We ran HSE06 on a Ru interstitial defect in m-hafnium oxide (lowest-energy configuration for each charge state) (remark: not checked against measurements) and found that its (+/0) level relative to the valence band maximum is 3.86 eV, its rate of change with pressure of ET − EV for the (+1/0) level is 8 meV/GPa and its pressure coefficient of EC − ε(+1/0) is -7 meV/GPa.
When an ordered monolayer of the alkyne C14H26 (R-C≡CH → RCC* + ½ H2, R = dodecyl) on clean TiN(100) surface (Γ = 3.74 molecules nm⁻², 1/cell) is calculated with rev-vdW-DF2 (remark: this kind of calculation missed its lab check), the SAM thickness (uncoated surface's top atom to molecules' top atom, H atoms excluded) is 13.2 Å.
We ran transition-state theory on ωB97M(2)//PBE0-D3(BJ) on the gas-phase reaction SiH3(NiPr2) + H2O → SiH3(OH) + HNiPr2 (remark: not checked against measurements; the barrier from the reactants' complex may be much higher) and found that its log10 of the pseudo-first-order rate constant in s⁻¹ at 100 Pa of co-reactant and 200 °C is -6.8, its log10 of the pseudo-first-order rate constant in s⁻¹ at 100 Pa of co-reactant and 300 °C is -5.3 and its log10 of the pseudo-first-order rate constant in s⁻¹ at 100 Pa of co-reactant and 400 °C is -4.3.
When gaseous WCp(CO)2 (name: dicarbonyl(cyclopentadienyl)tungsten) is calculated with r²SCAN-D4//ωB97X-D3(BJ) (remark: not checked against measurements; a ground state's spin is unsure), the vertical IE is 7.25 eV, the adiabatic ionization potential is 6.96 eV, the vertical first electron affinity is 1.57 eV, the AEA is 1.81 eV and the vertical detachment energy (VDE) of the anion is 1.91 eV.
We ran ωB97M-V//PBE0-D3(BJ) on the gas-phase reaction Sb(OMe)3 + NH3 → Sb(NH2)(OMe)2 + MeOH (remark: not checked against measurements) and found that its ΔH_rxn at 298 K is 31.2 kJ/mol, its ΔG_rxn at 298 K and 1 bar is 26 kJ/mol, its ΔG_rxn at 500 K and 1 bar is 21 kJ/mol and its ΔG_rxn at 700 K and 1 bar is 16 kJ/mol.
When CH on I-precovered Ru(0001) (5.9 I/nm²) (1.02 nm² surface supercell) is calculated with RPBE//rev-vdW-DF2 (remark: the same calculation in rev-vdW-DF2 missed its lab check on clean surfaces), the formation energy with CH4(g) and H2(g) as reference states is 1.44 eV and the coverage-induced change in adsorption energy from the clean surface (positive if weaker) is 0.58 eV.
We ran optB86b-vdW on r²SCAN geometries on Au on the Ti site in TiC (titanium carbide) [Fm-3m] (Δμi ≤ 0 and vacancy E_f ≥ 0 as the only bounds on the rich limits, no limits from other compounds) (remark: not checked against measurements) and found that its solution energy of Au under Ti-rich conditions, relative to bulk Au is 5.92 eV and its solution energy of Au under C-rich conditions, relative to bulk Au is 5.06 eV.
When an isolated pair of neutral Ni and Zr atoms (lowest electronic state found, relative to the separate atoms) is calculated with scalar-relativistic MP2 (remark: not checked against measurements; less sure, as one determinant describes the pair poorly; far from CCSD(T), as second order isn't enough), the potential energy of interaction with the atoms 2 Å apart is -5.503 eV.
When Al(Me-amd)I2* → Al(Me-amd)I* + I* on the Al/Sc-terminated Al3Sc(111) surface (Me-amd: N,N'-dimethylacetamidinate) is calculated with rev-vdW-DF2 (remark: this method missed its lab check), the ETS − E(gas-phase reactant) is -1.96 eV.
We ran transition-state theory on r²SCAN+rVV10 on the reaction O-H* + Ru(EtCp)2 → O-Ru(EtCp)* + EtCpH (Ru(EtCp)2 = bis(ethylcyclopentadienyl)ruthenium) at a full inhibitor layer of tris(dimethylamino)(methyl)silane (bound by SiMe(NMe2)3 + H* → SiC5H15N2* + C2H7N; 1.4 per nm²) on amorphous SiO2 surface with an OH density of 4.1 nm⁻² (1.45 nm² surface unit cell, gas-phase pressure of 10 Pa) (remark: not checked against measurements; one patch of a glass that a learned potential made; the slab has a lower form; with estimated vibrations) and found that its Ea(from adsorbed state, 250 °C) in the Arrhenius rate law is 2.44 eV, its log₁₀ of the Arrhenius prefactor for the surface reaction starting from the adsorbed state, in s⁻¹, at 250 °C is 11.1, its log10 of the rate constant from the adsorbed state in s⁻¹ at 250 °C is -12.5, its log10 of the rate constant of the reverse reaction in s⁻¹ at 250 °C is 3.8, its Arrhenius activation energy for desorption of the gaseous product at 250 °C is 1.57 eV and its log10(ν_des / s⁻¹) of the gaseous product at 250 °C is 17.7.
When a-InGaZnO (In:Ga:Zn = 10:1:1) with one O atom replaced by F (oxygen site, original nearest neighbors: Ga 1.84 Å, In 2.04 Å, In 2.14 Å) is calculated with DD-PBE0 (remark: a learned potential made the glass; not checked against measurements; one site in one model; includes a lasting rearrangement of the glass), the (+/−) level's depth below the conduction band minimum is -0.48 eV.
We ran r²SCAN with HSE06 band edges on a Ni interstitial defect in AlAs (aluminum arsenide) (remark: a lower state may be missing; such peaks were too low in GaN) and found that its luminescence band maximum for radiative capture of an electron by the defect with charge +1 is 1.29 eV.
When gaseous COBr (name: bromooxocarbon) is calculated with B2GP-PLYP-D3(BJ)//ωB97X-D3(BJ) (remark: not checked against measurements), the vertical IE is 10.10 eV, the vertical first electron affinity is 2.09 eV, the adiabatic electron affinity (AEA) with the anion as a loose complex of fragments is 3.44 eV and the vertical detachment energy of the anion (weakly bound fragments) is 3.34 eV.
When isolated Cr atom on substrate-free 1H-MoSe2 single layer with two side-by-side through-thickness Se divacancies (at the saddle point for penetration through the sheet) is calculated with r²SCAN+rVV10, the atom–sheet distance, measured from the sheet's mid-plane is 1.27 Å, the Bader charge of Cr is 0.73 e, the Hirshfeld spin population of Cr, N↑ − N↓ is 3.12 Bohr magnetons, the total spin magnetic moment is 0 Bohr magnetons, the distance of closest approach between Cr and Mo atoms is 2.44 Å and the distance of closest approach between Cr and Se atoms is 2.50 Å.
We ran r²SCAN+rVV10 on the reaction Al* + 3 F* + 3 HNMe2(g) → Al vacancy + Al(NMe2)3(g) + 3 HF(g) at a top Al atom (originally bonded to 3 F and 3 O) on fluorinated α-Al2O3(0001), with 10.2 F per nm² (in a rebuilt form of the surface, 1.37 nm² cell) (remark: this method missed its lab check on which materials etch; the starting site has a lower form; the surface has many rebuilt forms, and lower ones may exist) and found that its overall energy of reaction per atom etched is 7.90 eV.
We ran HSE06 on r²SCAN geometries on InGaZnO4 (R3m) with Ge on 11.1% of the Ga sites (1.4×10²¹ cm⁻³) (crystal with Ga and Zn in separate layers, periodic array of neutral dopants, at the undoped r2SCAN lattice, no spin-orbit coupling) (remark: not checked against measurements) and found that its Fermi level relative to the conduction band minimum in the rigid-band model of the undoped host with the same number of electrons is 1.329 eV and its DOS at the Fermi level in the rigid-band approximation (undoped host, same electron density) is 2e+21 per eV per cm³.
When the reaction CHCHCHCHCH* → CHCHCHCCH* + H* on Si-terminated hexagonal MoSi2(10-11) is calculated with r²SCAN+rVV10//rev-vdW-DF2 (remark: not checked against measurements), the reaction energy E_rxn, non-interacting separate adsorbates is -0.30 eV.
When an O vacancy near the interface of amorphous SiO2 on β-Ga2O3(-201) (1.4 Å into the amorphous SiO2 from interface 1, at a site bonded to 2 Si) is calculated with HSE06 (remark: one site in one model; a metastable level; this method missed its lab check; includes rebonding), the vertical level above valence band of β-Ga2O3 (charge 0 to +1) is 0.61 eV, the relaxation energy after the vertical transition from charge 0 to +1 is 1.93 eV and the configuration-coordinate difference ΔQ between the +1 and 0 charge states is 9.6 amu^½ Å.
When the band of the Si-Ge stretch of GeH3 bonded to Si (mixed with the motion of the slab's own bonds; one mode per cell) at the reacting site after the step GeH4(g) → GeH3* + H* (at the two atoms of one dimer (bare Si and bare Si)) on clean Si0.75Ge0.25(001)-2×1 (2.4 nm² cell) is calculated with PBEsol (remark: the product may have lower forms), the band position (harmonic approximation) is 408 cm⁻¹.
We ran r2SCAN on fcc Cu(110) slab with one H adsorbate atom per surface supercell (108 Å² surface supercell) (remark: not checked against measurements) and found that its share of surface-reflected electrons that conserve k∥ is 0.79 and its electron interband reflection coefficient is 0.00.
We ran r²SCAN+rVV10 on the etch step (*Ge)2(*GeBr)GeBr + HBr(g) → (*Ge)2GeBr2 + *GeHBr (HBr breaking the Ge-Ge dimer bond) on Br-terminated Ge(100)-(2×1) (one Br per dimer atom) (1.28 nm² supercell) (remark: not checked against measurements) and found that its reactant adsorption energy (negative if bound) is -0.20 eV and its reaction energy ΔEr (product relative to isolated reactants) is 0.42 eV.
When Ni on the Si site in zinc blende Si0.5Ge0.5 (atomically ordered alloy, net magnetization 2 μB/cell (q = 0), 1 μB/cell (q = -1)) is calculated with HISS (remark: the same atoms are lower as another defect; the spin is unsure; such barriers missed their lab check, and real ones can be far lower), the nonradiative hole capture barrier in the Marcus approximation, charge state -1 before capture is 0.13 eV.
We ran transition-state theory on r²SCAN on r²SCAN+rVV10 geometries on one H2O molecule in hydrogenated amorphous SiC with 42 atomic percent hydrogen (simulated as Si40C44H60) (remark: not checked against measurements; the glass is a bond-switching model; uncertain by an order of magnitude or more; a real film may be far more permeable; in some cells a lower path may be missing, or what the saddle joins is unconfirmed, or the barrier is only a lower bound for its path) and found that its common logarithm of the infinite-dilution permeability in mol m⁻¹ s⁻¹ Pa⁻¹ at T = 200 °C (median of 5 supercells) is -29.0 and its common logarithm of the infinite-dilution permeability in mol m⁻¹ s⁻¹ Pa⁻¹ at T = 400 °C (median of 5 supercells) is -25.0.
When dissociation of adsorbed TiBr2 into TiBr* and Br* on Al-terminated Al3Ti(110) is calculated with r²SCAN+rVV10//rev-vdW-DF2 (remark: the same calculation in rev-vdW-DF2 missed its lab check; the program warned about an electronic state), the forward barrier Ea,fwd, referenced to the adsorbed reactant is 0.68 eV.